DFT results

crystal  system  theory  remark  solute energy at the most stable free-surface site on either side of the fracture, relative to interstitial solution in bulk Au (negative = segregates) [eV]
C at the Σ11 (113)[1-10] symmetric tilt grain boundary in fcc Au  one solute atom per 0.71 nm²  DFT-r2SCAN  not checked against measurements  -1.23